MACE-MPA-0 (machine-learned potential) run on SnGeSi4 (Cm), +0.8% uniaxial strain along [100] finished: strain energy = 0.498 meV per atom, uniaxial stress (+ tensile, − compressive) = 0.788 GPa